r2SCAN gives the ordered TiSe$_{0.5}$S$_{0.5}$(11$\bar{2}$0) surface (P$\bar{6}$m2) (9.8 Å thick film) a density of states within about 0.2 eV of the Fermi level of 0.735 states/eV per atom. PBEsol predicts that Al substituting for Zn in CdZnO2 (Pmn21) (1 in 8) has a lattice constant a of 3.353 Å, a lattice constant b of 6.099 Å, a lattice constant c of 5.314 Å, a mean distance from the doped site to its 4 nearest neighbours of 1.805 Å and a change in volume per atom of -0.540 %. PBEsol predicts that a (101) slab of AgTh$_{2}$ (about 9 Å thick, with mercury in place of the outermost silver) has a density of states within about 0.2 eV of the Fermi level of 1.394 states/eV per atom. PBEsol predicts that the (11-20) surface of InAlSb2 (P3m1) (8.9 Å film) has an electron affinity of 3.94 eV. PBE+U predicts that the wolframite NiO$_{4}$W(001) surface (9.7 Å thick film) has a net moment of 0.33 μB/atom. r2SCAN gives the AsBiGaIn(11$\bar{2}$0) surface (R3m) (8.8 Å thick film) an electron affinity of 3.77 eV. When SZn (phase not stated) is measured, the ionisation energy is 7.5 eV. PBEsol gives the hexagonal SZn(10$\bar{1}$0) surface (16.4 Å thick film) an ionization energy of 5.97 eV. PBE gives W2MoSiGe5 (C2) an energy of formation of 0.08 eV/atom. LDA gives the ordered Sn$_{0.5}$Si$_{0.5}$O$_{2}$(010) surface (Cmmm) (13.0 Å thick film) a calculated smallest direct gap of 1.360 eV. r2SCAN predicts that the (010) surface of W2MoGeSi5 (Cm) (4.6 Å film) has a work function of 4.56 eV. PBE predicts that zinc-blende CSn has an energy of formation of 0.75 eV/atom. PET-MAD-S 1.6 (machine-learned potential) predicts that Si2SnGe (P31m) has an elastic constant C44 of 32.41 GPa, a Poisson's ratio (Hill average) of 0.254, a Vickers hardness (empirical estimate) of 6.030 GPa, a longitudinal speed of sound in a polycrystal of 5.341 km/s, a transverse speed of sound in a polycrystal of 3.067 km/s and an elastic Debye temperature of 350.6 K. PBE gives the face-centered cubic Ni(311) surface (14.5 Å thick film) a density of states within about 0.2 eV of the Fermi level of 1.578 states/eV per atom, a spin polarisation near the Fermi level of -79.56 % and a largest spin moment on one atom of 0.731 μB. PBE predicts that the AsCd(001) surface (Pbca) (8.2 Å thick film) has an electron affinity of 3.88 eV. PBE predicts that a neutral oxygen vacancy (VO) (site 3 of 3) in θ-Al$_{2}$O$_{3}$ (O-rich case, periodic cell with 30 atoms) (remark: doubtful: it includes the strain energy of another functional's geometry) has a defect formation energy of 6.59 eV. SevenNet-0 (machine-learned potential) gives C$_{2}$SiTi (P6$_{3}$mc) an elastic constant C44 of 62.62 GPa.